{"formula": "Si self-diffusion along the Σ9 (221)[1-10] symmetric tilt grain boundary in diamond-cubic Si", "case": "charge 0", "xc": "DFT-HSE06", "remark": "not checked against measurements", "SIA formation energy of Si [eV]": 3.01}